Simulation summary

Q: What does PBEsol+U give for As2Li3Sc (P-3m1) (in the Li3GdAs2 lattice)?
A: The computed E_gap is 0.00 eV.

Task: estimate the MACE-MPA-0 (machine-learned potential) result for Sc6Bi2SbS3 (C2/m) (+0.8% uniaxial strain along [010]).
Answer: volume per atom 21.8 Å³ per atom